Simulation summary

Task: estimate the MACE-MPA-0 (machine-learned potential) result for BaSrRu2O6 (Imm2) (+1.6% biaxial strain in the (001) plane).
Answer: volume per atom 13.2 Å³ per atom

Q: What does DFT (PBEsol) give for RuRhCo₂Al₄ (Pmm2) (uniaxial strain ∥ [010]: +1.6%)?
A: The distance from Rh to its farthest first-shell neighbor is 2.984 Å and the average lateral strain is -0.371 %.

Task: estimate the SevenNet-0 (machine-learned potential) result for Mg₆Zn₂Te₇Se (Imm2) (-1.5% (001) biaxial strain).
Answer: volume per atom 25.8 Å³ per atom

Q: What does DFT (PBEsol) give for BaSr2Ti3O9 (P-3m1) (+1% biaxial strain in the (0001) plane) (remark: doubtful: the result may have an error that comes from the set-up or the analysis)?
A: The electron effective mass m* is 0.55 m_e.